DFT results

We ran r²SCAN+rVV10 on LiSe2Ta [#160] (temperature: 300) and found that its lattice thermal conductivity along c at 300 K by the Boltzmann equation in r2SCAN is 2.83 W/(m K).
Measurements on O4SiZr (I41/amd) find a thermal conductivity of 4.05 W/(m K) (zircon, single crystal, along c, 311 K, natural mineral, high vacuum apparatus). When zircon (O4SiZr) (temperature: 300) is calculated with r²SCAN, the lattice thermal conductivity along c at 300 K by the Boltzmann equation in r2SCAN is 24.18 W/(m K).
We ran r²SCAN on GeMoSi [#153] (temperature: 300) and found that its lattice thermal conductivity along c at 300 K by the Boltzmann equation in r2SCAN is 12.02 W/(m K) and its rise in the lattice thermal conductivity in r2SCAN at 300 K with one isotope of each element is 6.2 %.
We ran r²SCAN on K2Ba3Ta2W2O15 [P-3m1] (temperature: 300) and found that its lattice thermal conductivity along c at 300 K by the Boltzmann equation in r2SCAN is 0.99 W/(m K).
When Cs2Li2O4Ti [#2] (temperature: 300) is calculated with r²SCAN, the lattice thermal conductivity along c at 300 K by the Boltzmann equation in r2SCAN is 0.82 W/(m K).
When Be3Se2Te [#9] (temperature: 300, grain: 20) is calculated with r²SCAN+rVV10, the lattice thermal conductivity along c at 300 K by the Boltzmann equation in r2SCAN is 44.27 W/(m K).
We ran r²SCAN+rVV10 on PbSe4Sn3 [#6] (temperature: 300) and found that its lattice thermal conductivity along c at 300 K by the Boltzmann equation in r2SCAN is 1.08 W/(m K).
When CsInSb4 [#62] (temperature: 300) is calculated with r²SCAN+rVV10, the lattice thermal conductivity along c at 300 K by the Boltzmann equation in r2SCAN is 0.57 W/(m K).
We ran r²SCAN on ordered Ge0.9Si0.1 [#44] (temperature: 300) and found that its lattice thermal conductivity along c at 300 K by the Boltzmann equation in r2SCAN is 41.90 W/(m K).
When Be4Si2CN4 [I-4m2] (temperature: 300) is calculated with r²SCAN+rVV10, the lattice thermal conductivity along c at 300 K by the Boltzmann equation in r2SCAN is 13.71 W/(m K).
We ran r²SCAN on BeNO2P [#8] (temperature: 300) and found that its lattice thermal conductivity along c at 300 K by the Boltzmann equation in r2SCAN is 48.19 W/(m K).
We ran r²SCAN on Mo10PbRe2S12Se4Th [#2] (temperature: 300) and found that its lattice thermal conductivity along c at 300 K by the Boltzmann equation in r2SCAN is 1.00 W/(m K).